| Crystal | Case | Method | Remark | Result |
|---|---|---|---|---|
| adsorbed Ru cluster of size n = 4 on Ru(0001) | lowest-energy flat-lying configuration | r²SCAN+rVV10 | - | minimum Ru–Ru distance within the cluster 2.51 Å; shortest adsorbate–Ru(surface) distance 2.47 Å; Q_Bader of the cluster -0.09 e; sum of the Hirshfeld spin moments of the cluster atoms 1.0 Bohr magnetons; adhesion energy relative to the free cluster frozen in its supported geometry (positive = bound) 13.33 eV |
| 5-atom Ru cluster on bare β-Mo2N(001) | lowest-energy flat-lying configuration | DFT-PBEsol | - | minimum Ru–Ru distance within the cluster 2.64 Å; shortest adsorbate–N(surface) distance 1.88 Å; Q_Bader of the cluster -2.11 e; sum of the Hirshfeld spin moments of the cluster atoms 0.0 Bohr magnetons; adhesion energy relative to the free cluster frozen in its supported geometry (positive = bound) 23.13 eV |
| Ru_3 on clean rutile TiO2(110) | lowest-energy flat-lying configuration | r²SCAN+rVV10 | depends on the slab's thickness | minimum Ru–Ru distance within the cluster 2.25 Å; shortest adsorbate–O(surface) distance 1.95 Å; Q_Bader of the cluster 0.87 e; sum of the Hirshfeld spin moments of the cluster atoms 3.8 Bohr magnetons; adhesion energy relative to the free cluster frozen in its supported geometry (positive = bound) 5.41 eV |
| clean TiN(100) surface with an adsorbed Ru_4 cluster | lowest-energy flat-lying configuration | r²SCAN+rVV10 | - | minimum Ru–Ru distance within the cluster 2.41 Å; shortest adsorbate–N(surface) distance 1.99 Å; Q_Bader of the cluster -0.58 e; sum of the Hirshfeld spin moments of the cluster atoms 3.6 Bohr magnetons; adhesion energy relative to the free cluster frozen in its supported geometry (positive = bound) 8.45 eV |
| ruthenium cluster (n = 2) on a bare theta-phase TaN(0001) substrate with an tantalum-terminated surface | lowest-energy flat-lying configuration | DFT-PBEsol | - | minimum Ru–Ru distance within the cluster 2.98 Å; shortest adsorbate–Ta(surface) distance 2.44 Å; Q_Bader of the cluster -1.50 e; sum of the Hirshfeld spin moments of the cluster atoms 0.0 Bohr magnetons; adhesion energy relative to the free cluster frozen in its supported geometry (positive = bound) 13.64 eV |
| 5-atom Ru cluster on the Ti(0001) surface | lowest-energy flat-lying configuration | DFT-PBEsol | the program warned about an electronic state; the slab's magnetism may be an artefact | minimum Ru–Ru distance within the cluster 2.73 Å; shortest adsorbate–Ti(surface) distance 2.25 Å; sum of the Hirshfeld spin moments of the cluster atoms 0.0 Bohr magnetons; adhesion energy relative to the free cluster frozen in its supported geometry (positive = bound) 30.89 eV |
| clean RuAl(110) surface with an adsorbed Ru_2 cluster | lowest-energy flat-lying configuration | DFT-PBEsol | - | minimum Ru–Ru distance within the cluster 2.50 Å; shortest adsorbate–Al(surface) distance 2.37 Å; Q_Bader of the cluster -0.79 e; sum of the Hirshfeld spin moments of the cluster atoms 0.0 Bohr magnetons; adhesion energy relative to the free cluster frozen in its supported geometry (positive = bound) 9.12 eV |
| Ru3 cluster adsorbed on monolayer WSe2 | lowest-energy flat-lying configuration | r²SCAN+rVV10 | the flat form isn't level | minimum Ru–Ru distance within the cluster 2.22 Å; shortest adsorbate–Se(surface) distance 2.29 Å; Q_Bader of the cluster 0.31 e; sum of the Hirshfeld spin moments of the cluster atoms 3.7 Bohr magnetons; adhesion energy relative to the free cluster frozen in its supported geometry (positive = bound) 2.56 eV |
| Ru_3 on Cl-terminated Si(100)-(2×1), one Cl per dimer atom | minimum-energy geometry found, adsorbate–surface reaction allowed | r²SCAN+rVV10 | an atom lies within the surface; it reacts with the surface, and a lower structure may well be missing | minimum Ru–Ru distance within the cluster 2.90 Å; shortest adsorbate–Si(surface) distance 2.27 Å; Q_Bader of the cluster -2.39 e; sum of the Hirshfeld spin moments of the cluster atoms 0.0 Bohr magnetons; adhesion energy relative to the free cluster frozen in its supported geometry (positive = bound) 12.63 eV |
| 2-atom Ru cluster on the W(110) surface | lowest-energy flat-lying configuration | r²SCAN+rVV10 | - | minimum Ru–Ru distance within the cluster 2.87 Å; shortest adsorbate–W(surface) distance 2.39 Å; Q_Bader of the cluster -1.14 e; sum of the Hirshfeld spin moments of the cluster atoms 0.6 Bohr magnetons; adhesion energy relative to the free cluster frozen in its supported geometry (positive = bound) 11.56 eV |
| 6-atom Ru cluster on the Ir(111) surface | energetically preferred 3D or upright adsorption geometry | r²SCAN+rVV10 | its magnetic state differs between methods | minimum Ru–Ru distance within the cluster 2.44 Å; shortest adsorbate–Ir(surface) distance 2.49 Å; Q_Bader of the cluster 0.94 e; sum of the Hirshfeld spin moments of the cluster atoms 8.4 Bohr magnetons; adhesion energy relative to the free cluster frozen in its supported geometry (positive = bound) 15.53 eV |
| 2-atom Ru cluster on the Mo(110) surface | lowest-energy flat-lying configuration | r²SCAN+rVV10 | - | minimum Ru–Ru distance within the cluster 2.84 Å; shortest adsorbate–Mo(surface) distance 2.35 Å; Q_Bader of the cluster -1.11 e; sum of the Hirshfeld spin moments of the cluster atoms 0.0 Bohr magnetons; adhesion energy relative to the free cluster frozen in its supported geometry (positive = bound) 10.82 eV |
| a 5-atom Ru cluster on bare monoclinic HfO2(-111) | lowest flat-lying form | r²SCAN+rVV10 | - | minimum Ru–Ru distance within the cluster 2.23 Å; shortest adsorbate–O(surface) distance 2.00 Å; Q_Bader of the cluster 0.21 e; sum of the Hirshfeld spin moments of the cluster atoms 1.6 Bohr magnetons; adhesion energy relative to the free cluster frozen in its supported geometry (positive = bound) 6.96 eV |
| Ru_6 adsorbed on a 2D h-BN monolayer | energetically preferred 3D or upright adsorption geometry | r²SCAN+rVV10 | - | minimum Ru–Ru distance within the cluster 2.22 Å; shortest adsorbate–B(surface) distance 2.30 Å; Q_Bader of the cluster 0.35 e; sum of the Hirshfeld spin moments of the cluster atoms 1.8 Bohr magnetons; adhesion energy relative to the free cluster frozen in its supported geometry (positive = bound) 2.40 eV |
| a 5-atom Ru cluster on monolayer 1T-HfS2 | lowest flat-lying form | r²SCAN+rVV10 | - | minimum Ru–Ru distance within the cluster 2.70 Å; shortest adsorbate–S(surface) distance 2.15 Å; Q_Bader of the cluster 0.35 e; sum of the Hirshfeld spin moments of the cluster atoms 0.0 Bohr magnetons; adhesion energy relative to the free cluster frozen in its supported geometry (positive = bound) 13.95 eV |
| Ru_6 on clean α-Al2O3(0001) | energetically preferred 3D or upright adsorption geometry | r²SCAN+rVV10 | - | minimum Ru–Ru distance within the cluster 2.25 Å; shortest adsorbate–O(surface) distance 2.01 Å; Q_Bader of the cluster -0.20 e; sum of the Hirshfeld spin moments of the cluster atoms 5.7 Bohr magnetons; adhesion energy relative to the free cluster frozen in its supported geometry (positive = bound) 6.83 eV |
| a 2-atom Ru cluster on α-cristobalite SiO2(101) with 4.9 single silanols per nm² | lowest heaped or upright form | r²SCAN+rVV10 | - | minimum Ru–Ru distance within the cluster 2.14 Å; shortest adsorbate–O(surface) distance 2.26 Å; Q_Bader of the cluster 0.10 e; sum of the Hirshfeld spin moments of the cluster atoms 3.9 Bohr magnetons; adhesion energy relative to the free cluster frozen in its supported geometry (positive = bound) 1.30 eV |
| clean NiAl(110) surface with an adsorbed Ru_2 cluster | lowest-energy flat-lying configuration | r²SCAN+rVV10 | - | minimum Ru–Ru distance within the cluster 2.30 Å; shortest adsorbate–Ni(surface) distance 2.41 Å; Q_Bader of the cluster -1.57 e; sum of the Hirshfeld spin moments of the cluster atoms 2.2 Bohr magnetons; adhesion energy relative to the free cluster frozen in its supported geometry (positive = bound) 6.59 eV |
| a 2-atom Ru cluster on bare InP(110) | lowest form found, including any reaction with the surface | r²SCAN+rVV10 | may include a change of the surface itself; an atom lies within the surface; it reacts with the surface, and a lower structure may well be missing | minimum Ru–Ru distance within the cluster 2.75 Å; shortest adsorbate–P(surface) distance 2.15 Å; Q_Bader of the cluster -0.48 e; sum of the Hirshfeld spin moments of the cluster atoms 0.0 Bohr magnetons; adhesion energy relative to the free cluster frozen in its supported geometry (positive = bound) 8.63 eV |